Computed values

InSb3STe2Se3 in Cm, no. 8 | r²SCAN-L | mh* (harmonic average over directions): 0.503 m_e
TeSePtS6 in Cm, no. 8 | rev-vdW-DF2 | mh* (harmonic average over directions): 0.786 m_e | maximum zone-centre phonon frequency ω_max of the modelled cell: 328.2 cm-1
GaAl3InCuS8 in R3m, no. 160 | GGA-PBEsol | mh* (harmonic average over directions): 0.875 m_e | isotropic shear modulus μ (Hill approximation): 38.81 GPa | Hill Young's modulus EH: 101.9 GPa | single-crystal elastic constant C11: 156.7 GPa | single-crystal elastic constant C12: 62.56 GPa
Al2CaB2O7 in R32, no. 155 | TASK (remark: doubtful) | mh* (harmonic average over directions): 4.925 m_e
Al4Se4BrClI2 in P1, no. 1 | SG4 (remark: doubtful) | mh* (harmonic average over directions): 0.682 m_e
CaCdZn2Te4 in R3m | GGA-PBEsol | mh* (harmonic average over directions): 0.372 m_e
K3BrCl2F6 in C2/m | DFT-LDA (remark: doubtful) | mh* (harmonic average over directions): 3.276 m_e
SrSi4O9 in C2, no. 5 | GGA-PBEsol (remark: doubtful) | mh* (harmonic average over directions): 2.199 m_e
Sn3S4Se2 in Cm, no. 8 | rVV10 | mh* (harmonic average over directions): 1.083 m_e | isotropic shear modulus μ (Hill approximation): 19.17 GPa | Hill Young's modulus EH: 48.75 GPa | VRH Poisson's ratio: 0.271
InK2Br5 in C2, no. 5 | GGA-PBEsol (remark: doubtful) | mh* (harmonic average over directions): 2.864 m_e
YScV2O8 in I-4m2 | r²SCAN | mh* (harmonic average over directions): 4.080 m_e | maximum zone-centre phonon frequency ω_max of the modelled cell: 941.0 cm-1 | energy of mixing ΔE_mix (reference states: YVO4 and ScVO4, both in space group I41/amd): 15.57 meV per atom
InYSe2 in R-3m, no. 166 | WC | mh* (harmonic average over directions): 0.207 m_e
Hg2MgTe3 in Cmc21, no. 36 | r²SCAN | mh* (harmonic average over directions): 0.195 m_e
Zn6Te5Se in Cm, no. 8 | r²SCAN | mh* (harmonic average over directions): 0.267 m_e | maximum zone-centre phonon frequency ω_max of the modelled cell: 205.8 cm-1
MgGeF6 in Fm-3m | SOGGA (remark: doubtful) | mh* (harmonic average over directions): 2.724 m_e
AuIrS2 in R-3m | GGA-PBEsol | mh* (harmonic average over directions): 0.587 m_e | isotropic shear modulus μ (Hill approximation): 38.83 GPa | Hill Young's modulus EH: 106.3 GPa | single-crystal elastic constant C11: 176.1 GPa | single-crystal elastic constant C12: 78.29 GPa
LiRhSSe in R3m | r²SCAN | mh* (harmonic average over directions): 1.558 m_e
BaTeI in Immm, no. 71 | GGA-PBEsol (remark: doubtful) | mh* (harmonic average over directions): 1.253 m_e
ZrMgK2S4 in P2/m, no. 10 | mBJ (remark: doubtful) | mh* (harmonic average over directions): 0.905 m_e
Zn3PbSSe3 in Pmm2, no. 25 | GLLB-SC (remark: doubtful) | mh* (harmonic average over directions): 0.756 m_e
AuCsTe3 in C2/c, no. 15 | r²SCAN | mh* (harmonic average over directions): 0.564 m_e | maximum zone-centre phonon frequency ω_max of the modelled cell: 184.1 cm-1
Ba2La4S5O3 in Cm | r²SCAN+D4 | mh* (harmonic average over directions): 1.517 m_e
Fe2SrO6 in P-31m, no. 162 | r²SCAN (remark: not the ground state; doubtful) | mh* (harmonic average over directions): 5.676 m_e
Ga4ReMn3Si4 in I4mm, no. 107 | r²SCAN (remark: doubtful) | mh* (harmonic average over directions): 0.712 m_e
BaHfS3 in Cmmm | r²SCAN+SOC | mh* (harmonic average over directions): 0.674 m_e
Ba6ZrSe5S3 in Fmm2 | GGA-PBEsol | mh* (harmonic average over directions): 0.715 m_e | isotropic shear modulus μ (Hill approximation): 22.69 GPa | Hill Young's modulus EH: 57.25 GPa | maximum zone-centre phonon frequency ω_max of the modelled cell: 257.2 cm-1 | energy of mixing ΔE_mix (reference states: Ba6ZrS8 and Ba6ZrSe8, both in space group Fm-3m): 9.612 meV per atom | VRH Poisson's ratio: 0.261
NbScSr2O6 in Fm-3m, no. 225 | r²SCAN+D3(BJ)-ATM (remark: doubtful) | mh* (harmonic average over directions): 1.300 m_e
InTl3Fr2Cl6 in Amm2, no. 38 | r²SCAN | mh* (harmonic average over directions): 0.734 m_e
LaMnSbO6 in P312 | DFT-LDA (remark: doubtful) | mh* (harmonic average over directions): 3.713 m_e
InBaP in P3m1, no. 156 | r²SCAN | mh* (harmonic average over directions): 0.338 m_e
BaAg2SiS3Se in P1 | TM | mh* (harmonic average over directions): 0.410 m_e
AgK2F3 in Immm, no. 71 | r²SCAN (remark: doubtful) | mh* (harmonic average over directions): 2.252 m_e